Crystal & Symmetry & Method & m$_{e}$* [m_e] \\
\hline
C$_{10}$H$_{12}$Cl$_{2}$N$_{2}$Si & C2/c & r²SCAN+rVV10 & 12.00 \\
PrSm$_{3}$S$_{6}$ & P2$_{1}$/m & r²SCAN+rVV10 & 0.76 \\